GGA-PBE predicts that the NbSn2 (010) surface in No. 70 (9.9 Å film) has a work function φ of 3.91 eV. LDA predicts that the trirutile magnesium tantalate (001) surface (13.8 Å film) (remark: doubtful: it includes the strain energy of another functional's geometry) has a surface formation energy of 2.61 J/m2. LDA predicts that the Cl_Se defect (site 1 of 4) in WSSe in No. 156 (1 in 12) has a computed ε(lowest unoccupied) − ε(highest occupied) of 0.000 eV. GGA-PBEsol predicts that Mg2SnZn9O12 in No. 157 has an average volume per atom of 12.3 A^3/atom.